Relaxed structures from a DFT study of O on P's site at the In core of the 90° Shockley partial in InP (F-43m)

They can include metastable forms and reference structures, such as a clean host or a free molecule. Learned potentials proposed many of the starting structures, and made any amorphous part.

The defect in the dipole's cell (In288OP287, charge +2, net moment 1 μB), relaxed in r2SCAN:
576
Lattice="20.4103 -20.5032 0.021 22.9027 20.5032 -0.0398 0 0 16.707" pbc="T T T"
P 11.415 -10.66 0.02
P 21.14 -7.266 0.002
P 28.307 -7.266 0
In 23.549 -6.4 0
In 30.706 -6.429 0.022
P 30.787 -3.863 0.008
P 37.7 -3.93 -0.002
P 23.695 -3.839 -0.004
In 3.962 -2.99 0.032
In 18.927 -2.988 -0.001
P 3.652 -0.442 0.018
P 19.324 -0.449 0.004
P 36.887 2.938 -0.008
P 22.059 2.988 -0.009
In 17.361 3.892 -0.007
In 24.48 3.866 -0.013
P 17.43 6.434 0.002
P 24.595 6.422 -0.006
P 31.883 6.363 0.037
In 19.825 7.278 -0.007
In 27.016 7.268 -0.002
In 34.306 7.255 -0.008
P 12.643 9.783 -0.016
P 19.84 9.83 0.002
P 27.053 9.833 -0.007
In 15.039 10.624 0.031
In 22.237 10.693 -0.011
In 29.47 10.687 0.004
P 22.19 13.253 -0.017
P 29.436 13.259 -0.015
In 17.394 14.025 -0.004
In 24.594 14.103 -0.02
P 24.462 16.662 -0.036
In 19.645 17.493 -0.032
In 31.868 3.782 0.111
P 15.007 13.173 0.087
In 14.505 0.58 0.177
In 33.191 -3.084 0.288
P 33.944 -0.612 0.9
In 11.977 0.613 1.425
P 36.018 -0.628 1.74
P 12.737 -3.711 1.944
In 12.668 -6.301 2.037
P 30.052 -0.497 2.005
In 25.379 0.446 1.992
In 40.889 0.448 2.023
P 11.409 3.051 1.991
In 6.755 3.852 1.992
In 13.778 3.955 2.035
In 9.064 7.279 2.021
P 22.906 20.067 2.015
P 17.641 -17.509 2.084
In 20.05 -16.65 2.086
P 19.92 -14.098 2.087
P 27.095 -14.101 2.055
In 15.031 -13.266 2.096
In 22.325 -13.249 2.078
P 15.036 -10.684 2.093
P 22.292 -10.693 2.083
P 29.45 -10.687 2.074
In 31.86 -9.898 2.085
In 10.209 -9.756 2.108
In 17.465 -9.826 2.094
In 24.688 -9.822 2.087
P 31.847 -7.362 2.091
P 17.518 -7.259 2.099
P 24.724 -7.269 2.086
P 10.22 -7.158 2.088
In 19.947 -6.408 2.092
In 27.123 -6.421 2.083
P 27.229 -3.863 2.075
P 5.216 -3.84 2.118
P 20.097 -3.847 2.097
In 36.519 -3.142 2.101
In 22.524 -2.971 2.081
In 29.626 -3.038 2.092
In 15.272 -2.939 2.061
P 15.822 -0.435 2.13
P 22.932 -0.428 2.058
In 4.759 0.43 2.148
In 18.223 0.427 2.117
P 4.39 2.965 2.077
P 18.483 2.979 2.084
P 25.702 2.993 2.062
In 35.548 3.722 2.078
In 28.16 3.825 2.072
In 20.885 3.851 2.083
P 35.508 6.322 2.067
P 20.994 6.407 2.085
P 28.24 6.394 2.08
P 13.835 6.481 2.077
In 30.674 7.239 2.129
In 16.245 7.267 2.09
In 23.397 7.275 2.084
P 16.246 9.81 2.113
P 23.431 9.835 2.082
P 30.703 9.826 2.092
In 18.638 10.664 2.092
In 25.841 10.687 2.083
P 18.591 13.217 2.093
P 25.806 13.25 2.074
In 20.977 14.088 2.075
In 28.219 14.102 2.085
P 20.848 16.646 2.058
In 23.232 17.513 2.052
In 34.228 -6.538 2.221
In 7.632 -2.957 2.153
P 7.21 -0.412 2.153
P 33.036 2.886 2.249
P 34.171 -4 2.409
In 32.356 0.417 2.648
P 12.168 -0.399 3.857
P 39.595 -0.432 4.044
In 28.829 0.428 4.038
In 37.104 0.431 3.987
In 11.602 -2.905 4.099
P 26.441 -0.439 4.13
P 14.894 2.983 4.118
P 36.858 2.974 4.147
P 7.907 3.111 4.129
In 39.297 3.84 4.125
In 10.294 3.962 4.092
P 10.26 6.49 4.117
P 24.438 16.64 4.144
In 19.645 17.528 4.133
P 21.234 -17.521 4.18
In 23.623 -16.649 4.182
P 16.28 -14.104 4.178
P 23.511 -14.104 4.174
In 25.907 -13.263 4.157
In 18.7 -13.248 4.174
P 11.416 -10.672 4.19
P 18.679 -10.688 4.176
P 25.862 -10.712 4.167
In 28.253 -9.87 4.165
In 13.833 -9.772 4.172
In 21.094 -9.835 4.171
P 21.143 -7.277 4.174
P 28.252 -7.331 4.172
P 13.858 -7.183 4.153
In 30.664 -6.591 4.186
In 16.313 -6.372 4.183
In 23.548 -6.406 4.172
In 9.021 -6.271 4.196
P 30.645 -4.068 4.165
P 37.711 -3.9 4.203
P 16.426 -3.806 4.189
P 23.687 -3.85 4.167
P 9.048 -3.658 4.201
In 3.936 -3.013 4.194
In 18.899 -2.973 4.179
In 26.093 -2.986 4.161
P 3.55 -0.467 4.185
P 19.329 -0.437 4.23
In 1.143 0.436 4.155
In 14.629 0.426 4.2
In 21.77 0.435 4.173
P 29.355 2.948 4.182
P 22.073 2.984 4.164
In 17.3 3.833 4.164
In 24.495 3.853 4.154
P 17.398 6.39 4.18
P 24.608 6.416 4.164
P 31.878 6.353 4.241
In 19.798 7.248 4.173
In 34.308 7.239 4.161
In 12.66 7.301 4.166
In 27.029 7.272 4.166
P 12.643 9.834 4.173
P 19.824 9.803 4.176
P 27.074 9.842 4.165
In 15.055 10.62 4.21
In 22.219 10.672 4.171
In 29.496 10.714 4.177
P 22.173 13.231 4.164
P 29.503 13.298 4.163
In 17.399 14.047 4.187
In 24.572 14.083 4.16
In 8.268 0.607 4.283
In 31.851 3.772 4.332
P 15.031 13.158 4.263
In 32.93 -3.122 4.489
P 32.258 -0.632 5.128
In 10.961 0.628 5.817
P 30.178 -0.629 5.949
P 36.146 -0.495 6.137
In 40.827 0.435 6.147
In 29.588 -3.124 6.239
In 25.346 0.458 6.245
P 4.393 2.983 6.246
P 11.419 3.088 6.19
In 20.881 3.839 6.249
In 13.841 3.88 6.235
In 28.124 3.851 6.244
P 13.831 6.427 6.242
In 9.069 7.291 6.218
P 25.804 13.239 6.244
In 20.972 14.092 6.249
In 28.218 14.09 6.244
P 20.836 16.652 6.226
In 23.222 17.516 6.228
P 22.861 20.068 6.192
P 17.605 -17.517 6.26
In 20.018 -16.657 6.263
P 19.906 -14.103 6.267
P 27.093 -14.071 6.263
In 15.074 -13.223 6.268
In 22.311 -13.246 6.264
P 15.052 -10.654 6.258
P 22.282 -10.691 6.265
P 29.454 -10.672 6.257
In 31.859 -9.868 6.287
In 10.215 -9.777 6.284
In 17.481 -9.818 6.264
In 24.683 -9.837 6.254
P 17.529 -7.257 6.258
P 24.712 -7.283 6.261
P 31.85 -7.331 6.298
P 10.228 -7.186 6.284
In 19.956 -6.41 6.262
In 27.112 -6.45 6.264
In 12.668 -6.312 6.265
P 5.212 -3.852 6.267
P 20.103 -3.853 6.257
P 27.194 -3.896 6.261
P 12.734 -3.718 6.264
In 7.625 -2.959 6.27
In 22.528 -2.979 6.257
In 36.514 -3.045 6.276
In 15.246 -2.919 6.298
P 7.078 -0.437 6.308
P 22.933 -0.438 6.26
In 4.671 0.437 6.27
In 18.092 0.433 6.302
P 18.468 2.976 6.255
P 25.681 3.002 6.253
In 35.644 3.849 6.279
In 6.757 3.89 6.258
P 20.993 6.399 6.258
P 28.229 6.411 6.262
P 35.556 6.412 6.255
In 16.233 7.254 6.272
In 23.399 7.264 6.251
In 30.661 7.258 6.307
P 16.241 9.799 6.297
P 23.431 9.825 6.256
P 30.7 9.833 6.271
In 18.636 10.649 6.266
In 25.842 10.676 6.253
P 18.594 13.2 6.266
In 34.242 -6.523 6.367
P 15.612 -0.375 6.402
P 33.224 2.943 6.431
P 34.197 -3.98 6.485
In 33.858 0.466 6.818
P 10.528 -0.473 8.085
In 29.124 0.437 8.192
In 37.38 0.408 8.177
P 21.226 -17.524 8.348
In 23.613 -16.65 8.35
In 25.899 -13.208 8.342
P 25.88 -10.661 8.346
In 28.28 -9.816 8.345
P 13.889 -7.225 8.334
In 23.55 -6.401 8.35
P 16.477 -3.842 8.345
P 23.695 -3.84 8.348
In 26.102 -2.96 8.342
In 11.283 -2.95 8.271
P 19.33 -0.45 8.345
P 26.634 -0.43 8.26
P 39.775 -0.448 8.292
In 1.137 0.43 8.339
In 21.745 0.439 8.329
P 36.886 2.94 8.348
P 7.931 2.998 8.331
P 22.06 2.987 8.342
P 29.389 2.979 8.312
P 14.999 3.107 8.344
In 10.281 3.936 8.301
In 24.481 3.862 8.34
In 39.301 3.854 8.327
P 24.593 6.418 8.347
P 10.254 6.468 8.303
In 12.661 7.268 8.33
In 19.832 7.284 8.35
P 12.651 9.803 8.34
P 27.051 9.823 8.348
In 22.236 10.692 8.344
P 29.441 13.237 8.34
P 22.184 13.251 8.338
In 24.587 14.099 8.332
P 24.458 16.658 8.314
In 19.645 17.497 8.323
P 16.285 -14.091 8.362
P 23.516 -14.098 8.35
In 18.705 -13.239 8.361
P 11.412 -10.658 8.386
P 18.678 -10.678 8.358
In 13.841 -9.8 8.355
In 21.094 -9.827 8.356
P 21.14 -7.267 8.356
P 28.307 -7.264 8.354
In 8.949 -6.385 8.377
In 16.334 -6.399 8.351
In 30.707 -6.428 8.376
P 30.788 -3.862 8.363
P 37.7 -3.925 8.353
P 8.856 -3.824 8.377
In 3.963 -2.995 8.355
In 18.928 -2.988 8.351
P 3.576 -0.448 8.387
In 8.175 0.447 8.448
In 17.379 3.906 8.352
P 17.438 6.446 8.359
P 31.883 6.363 8.394
In 27.015 7.26 8.353
In 34.305 7.256 8.351
P 19.841 9.834 8.357
In 15.047 10.636 8.386
In 29.47 10.672 8.361
P 15.011 13.182 8.442
In 17.398 14.03 8.351
In 31.868 3.781 8.466
In 33.192 -3.083 8.643
In 14.546 0.597 8.552
P 33.945 -0.611 9.255
In 12.05 0.622 9.802
P 36.019 -0.627 10.097
P 12.749 -3.716 10.302
In 25.378 0.447 10.344
P 17.642 -17.508 10.444
In 20.051 -16.651 10.448
P 19.921 -14.098 10.446
P 27.085 -14.068 10.421
In 22.327 -13.25 10.447
P 15.038 -10.685 10.447
P 22.292 -10.693 10.442
P 29.45 -10.675 10.432
In 31.861 -9.893 10.443
In 17.466 -9.826 10.448
In 24.687 -9.819 10.434
P 31.848 -7.358 10.447
P 24.723 -7.266 10.437
In 19.948 -6.407 10.445
In 27.123 -6.419 10.437
In 12.672 -6.301 10.394
P 27.228 -3.861 10.429
P 20.097 -3.845 10.45
In 22.524 -2.97 10.433
In 29.625 -3.037 10.446
In 15.284 -2.934 10.416
P 30.05 -0.495 10.359
P 22.932 -0.427 10.41
In 40.898 0.449 10.402
P 4.384 2.974 10.41
P 18.498 2.982 10.44
P 25.703 2.995 10.416
P 11.424 3.052 10.364
In 35.548 3.723 10.434
In 28.16 3.827 10.427
In 6.74 3.893 10.398
In 20.895 3.854 10.438
In 13.788 3.961 10.403
P 35.509 6.322 10.424
P 21 6.41 10.44
P 28.241 6.396 10.437
P 13.842 6.487 10.435
In 9.06 7.293 10.388
In 16.25 7.273 10.449
In 23.402 7.279 10.438
P 23.434 9.838 10.436
In 18.641 10.668 10.448
In 25.844 10.692 10.434
P 18.593 13.22 10.449
P 25.81 13.255 10.424
In 20.979 14.091 10.431
In 28.223 14.111 10.425
P 20.85 16.649 10.412
In 23.235 17.517 10.401
P 22.919 20.071 10.419
In 15.032 -13.266 10.452
In 10.21 -9.748 10.481
P 17.519 -7.258 10.452
P 10.222 -7.148 10.481
P 5.221 -3.832 10.45
In 36.52 -3.141 10.457
In 7.631 -2.926 10.482
P 15.871 -0.44 10.486
In 4.777 0.44 10.46
In 18.256 0.428 10.469
In 30.675 7.242 10.487
P 16.248 9.816 10.469
P 30.705 9.829 10.455
In 34.229 -6.535 10.577
P 33.036 2.887 10.604
P 7.213 -0.393 10.661
P 34.171 -3.998 10.765
In 32.355 0.417 11.002
P 12.247 -0.389 12.206
In 37.103 0.431 12.344
In 11.624 -2.865 12.446
P 39.592 -0.434 12.408
In 28.827 0.429 12.392
P 21.25 -17.523 12.54
In 23.65 -16.682 12.547
P 16.282 -14.103 12.533
P 23.518 -14.127 12.537
In 18.702 -13.247 12.531
In 25.894 -13.234 12.513
P 18.681 -10.687 12.53
P 25.855 -10.69 12.523
In 28.252 -9.863 12.522
In 13.836 -9.77 12.528
In 21.095 -9.834 12.528
P 21.142 -7.275 12.528
P 28.251 -7.325 12.528
P 13.863 -7.183 12.509
In 30.664 -6.588 12.541
In 16.316 -6.371 12.537
In 23.548 -6.405 12.525
P 30.644 -4.066 12.519
P 16.431 -3.806 12.546
P 23.686 -3.848 12.521
In 3.94 -2.99 12.513
In 18.902 -2.97 12.534
In 26.092 -2.985 12.515
P 26.438 -0.437 12.484
In 1.214 0.44 12.543
In 21.781 0.438 12.531
P 29.355 2.95 12.537
P 7.846 3.025 12.496
P 14.913 2.979 12.472
P 22.08 2.989 12.521
P 36.861 2.974 12.502
In 17.309 3.837 12.518
In 39.301 3.841 12.483
In 10.231 3.912 12.455
In 24.5 3.86 12.51
P 17.405 6.393 12.535
P 24.614 6.424 12.519
P 10.243 6.453 12.469
In 34.309 7.24 12.518
In 12.641 7.28 12.52
In 19.803 7.253 12.528
In 27.034 7.286 12.522
P 12.637 9.819 12.528
P 19.831 9.809 12.532
P 27.082 9.86 12.52
In 22.227 10.681 12.525
In 29.502 10.741 12.533
P 22.184 13.24 12.519
P 29.512 13.335 12.514
In 17.397 14.044 12.542
In 24.585 14.096 12.51
P 24.449 16.654 12.493
In 19.647 17.527 12.488
P 11.42 -10.671 12.552
In 9.015 -6.194 12.573
P 37.712 -3.903 12.558
P 9.032 -3.543 12.582
P 3.663 -0.441 12.572
P 19.344 -0.435 12.591
In 14.671 0.417 12.553
P 31.879 6.355 12.597
In 15.047 10.613 12.565
P 15.029 13.152 12.618
In 31.85 3.773 12.686
In 32.929 -3.121 12.844
In 8.285 0.486 12.876
P 32.255 -0.632 13.481
In 10.847 0.58 14.068
P 30.175 -0.629 14.303
P 36.137 -0.498 14.488
In 40.84 0.438 14.499
P 11.41 3.028 14.52
P 22.881 20.067 14.545
P 17.616 -17.515 14.615
In 20.032 -16.658 14.619
P 19.91 -14.104 14.622
P 27.087 -14.033 14.617
In 22.318 -13.254 14.619
In 15.075 -13.221 14.622
P 15.055 -10.653 14.613
P 22.282 -10.698 14.62
P 29.455 -10.674 14.611
In 31.859 -9.87 14.64
In 10.214 -9.759 14.635
In 17.483 -9.816 14.617
In 24.678 -9.831 14.614
P 17.531 -7.255 14.613
P 24.71 -7.278 14.617
P 10.227 -7.16 14.635
In 19.957 -6.407 14.616
In 27.111 -6.447 14.619
In 12.673 -6.301 14.616
P 20.104 -3.85 14.612
P 27.192 -3.894 14.615
P 5.232 -3.737 14.618
P 12.734 -3.712 14.615
In 29.586 -3.124 14.593
In 22.529 -2.977 14.612
In 36.513 -3.047 14.629
In 7.591 -2.72 14.633
P 22.935 -0.436 14.622
In 25.347 0.461 14.602
P 4.444 2.917 14.604
P 18.474 2.978 14.61
P 25.683 3.005 14.609
In 20.886 3.846 14.604
In 35.644 3.847 14.632
In 6.754 3.948 14.569
In 13.812 3.858 14.572
In 28.125 3.856 14.598
P 13.822 6.408 14.592
P 21.002 6.408 14.612
P 28.231 6.418 14.616
P 35.559 6.409 14.607
In 16.222 7.245 14.623
In 9.075 7.29 14.566
In 23.408 7.28 14.605
P 23.449 9.846 14.609
P 30.701 9.846 14.624
In 18.633 10.647 14.619
In 25.861 10.713 14.606
P 18.596 13.199 14.62
P 25.841 13.289 14.597
In 20.975 14.092 14.602
In 28.259 14.167 14.595
P 20.844 16.653 14.579
In 23.231 17.518 14.581
P 31.849 -7.333 14.652
In 34.241 -6.526 14.721
In 15.248 -2.92 14.653
In 4.9 0.355 14.657
In 18.103 0.435 14.661
In 30.662 7.267 14.66
P 16.238 9.792 14.65
P 34.197 -3.982 14.839
O 6.994 -0.439 14.764
P 15.628 -0.38 14.763
P 33.224 2.943 14.784
In 33.853 0.466 15.172
P 10.488 -0.487 16.37
In 29.125 0.438 16.546
In 37.374 0.406 16.522
In 11.274 -2.944 16.615
P 39.766 -0.453 16.629
P 26.635 -0.43 16.615
In 8.086 0.341 16.571
P 7.892 2.915 16.604
In 10.253 3.874 16.608
P 10.238 6.419 16.647
P 21.247 -17.523 16.701
In 23.648 -16.681 16.693
P 16.284 -14.091 16.714
P 23.524 -14.121 16.7
In 18.703 -13.238 16.712
In 25.896 -13.203 16.704
P 18.678 -10.678 16.711
P 25.878 -10.658 16.704
In 13.842 -9.797 16.707
In 21.093 -9.826 16.708
In 28.28 -9.818 16.698
P 13.89 -7.221 16.685
In 16.335 -6.398 16.705
In 8.932 -6.343 16.709
P 8.822 -3.76 16.701
P 16.476 -3.841 16.702
In 26.102 -2.959 16.697
In 1.181 0.435 16.669
In 21.741 0.44 16.69
P 29.39 2.979 16.664
P 14.975 3.088 16.686
In 39.3 3.854 16.677
In 12.642 7.243 16.676
